Simulation summary

Task: estimate the r2SCAN meta-GGA result for Ba6Gd2Te3O18 in P-3 (remark: the magnetic order is undecided).
Answer: largest atomic moment 6.82 μB, magnetisation 0.00 T and lead of parallel spins over the best other order 0.0 meV per magnetic atom

Q: What does r2SCAN meta-GGA give for CuBeSe2 in I-42d (remark: the magnetic order is undecided)?
A: The largest atomic moment is 0.12 μB, the magnetisation is 0.05 T, the size of the spin polarisation at Fermi level is 8 % and the lead of parallel spins over the best other order is 2 meV per magnetic atom.

Task: estimate the r2SCAN meta-GGA result for Ga4NbO8 in C2/m.
Answer: largest atomic moment 0.26 μB, magnetisation 0.00 T and lead of parallel spins over the best other order -22 meV per magnetic atom

Q: What does r2SCAN meta-GGA give for TaWC2 in Imm2?
A: The largest atomic moment is 0.05 μB, the magnetisation is 0.07 T and the size of the spin polarisation at Fermi level is 11 %.

Task: estimate the r2SCAN meta-GGA result for Nb5VGa2 in P-4m2 (remark: the magnetic order is undecided).
Answer: largest atomic moment 1.54 μB, magnetisation 0.00 T, size of the spin polarisation at Fermi level 0.00 % and lead of parallel spins over the best other order -5 meV per magnetic atom

Q: What does r2SCAN meta-GGA give for L10 FeNi?
A: The largest atomic moment is 2.96 μB, the magnetisation is 1.84 T, the size of the spin polarisation at Fermi level is 55 % and the lead of parallel spins over the best other order is 137 meV per magnetic atom.
In experiments on Fe0.5Ni0.5 (alloy, Fm-3m), the ordered moment is 2.6 μB (for Fe, neutron diffraction and magnetometry). In experiments on FeNi (Fm-3m), the saturation magnetisation is 1.6 T (300 K, saturation flux density, quasi-static).

Q: What does r2SCAN meta-GGA give for the cesium iron arsenide CsFe2As2 in I4/mmm?
A: The largest atomic moment is 2.97 μB, the magnetisation is 0.00 T and the lead of parallel spins over the best other order is -417 meV per magnetic atom.

Task: estimate the r2SCANh result for Cu3GeO4 in P2/m (remark: the magnetic order is undecided).
Answer: largest atomic moment 0.71 μB, magnetisation 0.00 T and lead of parallel spins over the best other order 0.0 meV per magnetic atom

Q: What does r2SCAN meta-GGA give for Fe2SnS4 in P-42m?
A: The largest atomic moment is 3.16 μB, the magnetisation is 0.00 T and the lead of parallel spins over the best other order is -200 meV per magnetic atom.

Task: estimate the r2SCAN meta-GGA result for the iron oxide Fe3O5 in Ima2 (remark: the magnetic order is undecided).
Answer: largest atomic moment 3.68 μB, magnetisation 0.00 T, size of the spin polarisation at Fermi level 0.00 % and lead of parallel spins over the best other order -343 meV per magnetic atom

Q: What does r2SCAN meta-GGA give for the Na-Ca-Y-Ir compound NaCa3Y4Ir16 in P-43m (remark: the magnetic order is undecided)?
A: The largest atomic moment is 0.11 μB, the magnetisation is 0.04 T, the size of the spin polarisation at Fermi level is 24 % and the lead of parallel spins over the best other order is 1 meV per magnetic atom.

Task: estimate the r2SCAN meta-GGA result for the calcium bismuth fluoride CaBiF6 in R-3 (remark: the magnetic order is undecided).
Answer: largest atomic moment 0.15 μB and magnetisation 0.08 T

Q: What does r2SCAN+rVV10 give for the magnesium vanadium sulfide MgV2S4 in Pnnm?
A: The largest atomic moment is 1.14 μB, the magnetisation is 0.00 T and the lead of parallel spins over the best other order is -58 meV per magnetic atom.

Task: estimate the r2SCAN meta-GGA result for the Nb-Cu-Zn compound Nb2CuZn3 in P63/mmc (remark: the magnetic order is undecided).
Answer: largest atomic moment 0.08 μB, magnetisation 0.03 T, size of the spin polarisation at Fermi level 34 % and lead of parallel spins over the best other order 1 meV per magnetic atom

Task: estimate the r2SCAN+rVV10 result for Mo8C15O8N3Cl16 in C2 (remark: the magnetic order is undecided).
Answer: largest atomic moment 0.14 μB, magnetisation 0.04 T and size of the spin polarisation at Fermi level 1 %

Q: What does r2SCAN meta-GGA give for the zinc manganese sulfide ZnMnS2 in I-42d?
A: The largest atomic moment is 4.13 μB, the magnetisation is 0.00 T and the lead of parallel spins over the best other order is -113 meV per magnetic atom.

Task: estimate the r2SCAN meta-GGA result for WB6C6N6 in R-3.
Answer: largest atomic moment 0.05 μB, magnetisation 0.00 T and size of the spin polarisation at Fermi level 0.00 %

Q: What does r2SCAN meta-GGA give for CrRh3O6 in Pc?
A: The largest atomic moment is 2.35 μB, the magnetisation is 0.00 T and the lead of parallel spins over the best other order is -5 meV per magnetic atom.

Task: estimate the r2SCAN meta-GGA result for Ti2Nb3Co4CuGe5 in Pnma.
Answer: largest atomic moment 0.78 μB, magnetisation 0.00 T and size of the spin polarisation at Fermi level 0.00 %

Task: estimate the r2SCAN+U result for Ti16O31 in Cm.
Answer: largest atomic moment 0.56 μB, magnetisation 0.00 T and lead of parallel spins over the best other order -1 meV per magnetic atom

Q: What does r2SCAN+U give for Cr2RuO6 in P42/mnm?
A: The largest atomic moment is 2.03 μB, the magnetisation is 0.26 T, the size of the spin polarisation at Fermi level is 100 % and the lead of parallel spins over the best other order is -121 meV per magnetic atom.

Task: estimate the r2SCAN+U result for Cr2O3 (chromium(III) oxide) in Immm.
Answer: largest atomic moment 2.43 μB, magnetisation 0.00 T and lead of parallel spins over the best other order -62 meV per magnetic atom
Measurements on Cr2O3 (corundum, R-3c) find an ordered moment of 2.76 μB (for Cr).

Q: What does r2SCAN+rVV10 give for CrVO2(OH)2 in Pmn21?
A: The largest atomic moment is 2.43 μB, the magnetisation is 0.88 T and the lead of parallel spins over the best other order is 3 meV per magnetic atom.

Q: What does r2SCAN+U give for Mg11NiO12 in P4/mmm?
A: The largest atomic moment is 1.65 μB, the magnetisation is 0.00 T and the lead of parallel spins over the best other order is -115 meV per magnetic atom.

Task: estimate the r2SCAN+U result for Mn2GeO4 (manganese orthogermanate) in Pbam.
Answer: largest atomic moment 4.19 μB, magnetisation 0.00 T and lead of parallel spins over the best other order -75 meV per magnetic atom

Q: What does r2SCAN meta-GGA give for Mg3W2Mo3N10 in Cmcm (remark: the magnetic order is undecided)?
A: The largest atomic moment is 0.09 μB, the magnetisation is 0.05 T and the size of the spin polarisation at Fermi level is 17 %.

Task: estimate the r2SCAN+U result for NiV(PO4)2 in P21/m.
Answer: largest atomic moment 1.71 μB, magnetisation 0.00 T and lead of parallel spins over the best other order -6 meV per magnetic atom

Task: estimate the r2SCAN+U result for GaCr(BO3)2 in R-3.
Answer: largest atomic moment 2.48 μB, magnetisation 0.41 T and lead of parallel spins over the best other order 1 meV per magnetic atom

Q: What does r2SCAN meta-GGA give for the iron ruthenium silicide FeRu3Si4 in R3 (remark: the magnetic order is undecided)?
A: The largest atomic moment is 0.59 μB, the magnetisation is 0.01 T and the lead of parallel spins over the best other order is 1 meV per magnetic atom.

Q: What does r2SCAN meta-GGA give for the Co-Ni compound CoNi8 in I4/mmm?
A: The largest atomic moment is 2.08 μB, the magnetisation is 0.97 T, the size of the spin polarisation at Fermi level is 68 % and the lead of parallel spins over the best other order is 69 meV per magnetic atom.

Task: estimate the r2SCAN meta-GGA result for the Sc-Mn-Rh compound ScMnRh2 in P4/mmm (remark: the magnetic order is undecided).
Answer: largest atomic moment 4.01 μB, magnetisation 0.88 T, size of the spin polarisation at Fermi level 4 % and lead of parallel spins over the best other order 1 meV per magnetic atom

Q: What does r2SCAN meta-GGA give for AuO2 (gold dioxide) in Pnnm?
A: The largest atomic moment is 0.43 μB, the magnetisation is 0.00 T and the lead of parallel spins over the best other order is -1.8 meV per magnetic atom.